Q: What does SCAN give for MgScCuZn [P-43m]?
A: The density of states within about 0.4 eV of the Fermi energy is 0.505 states/eV per atom.

Task: estimate the rVV10 result for monoclinic Hf3TaS2Te5Se [No. 6] (ε_biax = +3% in the (010) plane, all other strains zero).
Answer: density of states within about 0.4 eV of the Fermi energy 0.420 states/eV per atom, E(ε) − E(0) 10.53 meV per atom and mean in-plane stress (negative in compression) 1.847 GPa

Task: estimate the DFT (PBEsol) result for TaNi [Pmma].
Answer: density of states within about 0.4 eV of the Fermi energy 0.873 states/eV per atom, G_Hill 63.11 GPa, VRH-averaged elastic modulus E 173.2 GPa, frequency of the highest optical mode at Γ in the computed cell 236.0 cm-1, Poisson's ratio (Voigt–Reuss–Hill average) 0.372 and v_L (polycrystal) 4.648 km/s

Task: estimate the DFT-LDA result for TaFePt2 [I4/mmm] (spins parallel).
Answer: density of states within about 0.4 eV of the Fermi energy 0.644 states/eV per atom, spin polarization near the Fermi level -47.91 % and largest atomic spin magnetic moment 2.242 μB

Q: What does SG4 give for orthorhombic VMoIr10 [No. 44]?
A: The density of states within about 0.4 eV of the Fermi energy is 0.827 states/eV per atom.

Task: estimate the DFT (PBEsol) result for monoclinic TiWNi2Si2 [No. 11] (under 10 GPa pressure).
Answer: density of states within about 0.4 eV of the Fermi energy 0.601 states/eV per atom

Q: What does rMGGAC give for cubic MoPt12 [No. 204]?
A: The density of states within about 0.4 eV of the Fermi energy is 1.026 states/eV per atom.

Task: estimate the HSE06 hybrid DFT result for La2BiTe [Cmme] (+0.75% biaxial strain in the (001) plane).
Answer: density of states within about 0.4 eV of the Fermi energy 0.404 states/eV per atom, E(ε) − E(0) 1.216 meV per atom and mean in-plane stress (negative in compression) 0.739 GPa

Task: estimate the DFT (PBEsol) result for orthorhombic ordered NiGe1.5Si0.5 [No. 39] (under 4.5 GPa pressure).
Answer: density of states within about 0.4 eV of the Fermi energy 0.345 states/eV per atom

Task: estimate the HSE12s result for tetragonal Zr4MoGa3 [No. 140] (under 16 GPa pressure).
Answer: density of states within about 0.4 eV of the Fermi energy 0.704 states/eV per atom

Task: estimate the r2SCAN meta-GGA result for BaGdFe4O7 [I-4].
Answer: density of states within about 0.4 eV of the Fermi energy 0.378 states/eV per atom, spin polarization near the Fermi level -100 % and largest atomic spin magnetic moment 6.784 μB

Q: What does rMS-RPBEl give for cubic CaRhAs [No. 198]?
A: The density of states within about 0.4 eV of the Fermi energy is 0.330 states/eV per atom.

Q: What does rSCAN give for trigonal BAl5N5Sb [No. 156]?
A: The density of states within about 0.4 eV of the Fermi energy is 0.109 states/eV per atom.

Q: What does DFT (PBEsol) give for Fe3Pd2Ni [Imma] (-0.8% biaxial strain in the (001) plane)?
A: The density of states within about 0.4 eV of the Fermi energy is 0.733 states/eV per atom, the spin polarization near the Fermi level is -51.46 %, the largest atomic spin magnetic moment is 2.883 μB, the E(ε) − E(0) is 1.194 meV per atom and the mean in-plane stress (negative in compression) is -2.003 GPa.

Q: What does rSCAN give for cubic ReO3 [Pm-3m]?
A: The density of states within about 0.4 eV of the Fermi energy is 0.219 states/eV per atom.

Q: What does rSCAN give for MnPd [P4/mmm] (+1.5% uniaxial strain along [001], other dimensions held)?
A: The density of states within about 0.4 eV of the Fermi energy is 0.373 states/eV per atom and the largest atomic spin magnetic moment is 4.040 μB.
Experiment gives unstrained MnPd (CuAuI type, P4/mmm) an ordered moment of 4.4 μB (for Mn, 298 K, neutron diffraction).

Q: What does r2SCAN meta-GGA give for orthorhombic TiCoRhSi [No. 65] (ε_biax = +2% in the (001) plane)?
A: The density of states within about 0.4 eV of the Fermi energy is 0.583 states/eV per atom, the E(ε) − E(0) is 13.45 meV per atom and the mean in-plane stress (negative in compression) is 8.656 GPa.

Task: estimate the TM result for tetragonal LaFe4Al8 [No. 139] (ε_biax = -2.25% in the (001) plane).
Answer: density of states within about 0.4 eV of the Fermi energy 0.571 states/eV per atom, spin polarization near the Fermi level -33.79 % and largest atomic spin magnetic moment 1.516 μB

Task: estimate the MS-B86bl result for tetragonal CrGeAl2 [No. 139] (+3.6% [100]/[001] shear strain).
Answer: density of states within about 0.4 eV of the Fermi energy 0.450 states/eV per atom and largest atomic spin magnetic moment 2.518 μB

Task: estimate the r²SCAN+SOC result for monoclinic In4CuO7 [No. 12] (under 16 GPa pressure).
Answer: density of states within about 0.4 eV of the Fermi energy 0.060 states/eV per atom

Q: What does HSE06 hybrid DFT give for ZrMo3Se2Te6 [P3m1]?
A: The density of states within about 0.4 eV of the Fermi energy is 0.135 states/eV per atom.

Q: What does r2SCAN meta-GGA give for tetragonal MnAl [No. 123] (120° spiral magnetic order)?
A: The density of states within about 0.4 eV of the Fermi energy is 0.589 states/eV per atom and the largest atomic spin magnetic moment is 3.086 μB.
Measurements on MnAl (τ, P4/mmm) find an ordered moment of 1.94 μB (for Mn).

Q: What does r2SCAN meta-GGA give for tetragonal Ta12FeOs3 [No. 139]?
A: The density of states within about 0.4 eV of the Fermi energy is 0.548 states/eV per atom, the spin polarization near the Fermi level is 14.51 % and the largest atomic spin magnetic moment is 1.885 μB.

Task: estimate the BEEF-vdW result for Ni2InSn3 [P-4m2].
Answer: density of states within about 0.4 eV of the Fermi energy 0.365 states/eV per atom

Q: What does TPSS give for orthorhombic Sn2Si4C3Ge3 [No. 25] (ε_biax = -2% in the (010) plane)?
A: The density of states within about 0.4 eV of the Fermi energy is 0.073 states/eV per atom.

Task: estimate the BEEF-vdW result for orthorhombic Mn5Co6Al [No. 65].
Answer: density of states within about 0.4 eV of the Fermi energy 0.713 states/eV per atom, spin polarization near the Fermi level 74.88 % and largest atomic spin magnetic moment 2.773 μB

Q: What does mBEEF give for Bi2Ir2O7 pyrochlore?
A: The density of states within about 0.4 eV of the Fermi energy is 0.337 states/eV per atom.

Q: What does HSE06 hybrid DFT give for FeZn13 [C2/m] (+2.4% biaxial strain in the (001) plane, other dimensions held)?
A: The density of states within about 0.4 eV of the Fermi energy is 0.218 states/eV per atom.

Q: What does DFT (PBEsol) give for Pu2SOF2 [P-4m2] (P-4m2 order with 33% unlike pairs) (remark: doubtful)?
A: The density of states within about 0.4 eV of the Fermi energy is 1.611 states/eV per atom and the spin polarization near the Fermi level is 100 %.

Task: estimate the r²SCAN+rVV10 result for orthorhombic Sr2Y4Au4ZnAgIn6 [No. 44] (keeping the Ca2Y4Au4ZnAgIn6 lattice).
Answer: density of states within about 0.4 eV of the Fermi energy 0.349 states/eV per atom

Task: estimate the r²SCAN+rVV10 result for monoclinic WV3O8 [No. 10].
Answer: density of states within about 0.4 eV of the Fermi energy 0.369 states/eV per atom, spin polarization near the Fermi level 88.65 % and largest atomic spin magnetic moment 1.408 μB

Task: estimate the MS1 result for cubic Cs2LiFeC6N6 [No. 225].
Answer: density of states within about 0.4 eV of the Fermi energy 0.255 states/eV per atom, spin polarization near the Fermi level -99.80 % and largest atomic spin magnetic moment 0.912 μB